r2SCAN meta-GGA predicts that Cd1 Pb1 Te2 [No. 160] has a theoretical minimum direct band gap of 1.358 eV.